melt-quenched amorphous Ta17.6Si7.6Hf5.2O69.6 | r²SCAN+rVV10 (remark: a learned potential made the glass) | density ρ 6.213 g/cm³ | modulus of elasticity 78.1 GPa | mean cation coordination number 5.20 | average bond length d_avg 1.905 Å | ΔE_form -3.09 eV atom⁻¹